DFT results

DFT (r2SCAN) run on rutile GeO2 in P42/mnm, -0.75% biaxial strain in the (110) plane finished: energy relative to the unstrained cell = 2.340 meV/atom, mean in-plane stress, positive in tension = -5.464 GPa
DFT (LDA) run on trigonal Al2BPAs2 in P3m1, no. 156, +0.5% biaxial strain in the (0001) plane finished: energy relative to the unstrained cell = 0.491 meV/atom, mean in-plane stress, positive in tension = 0.856 GPa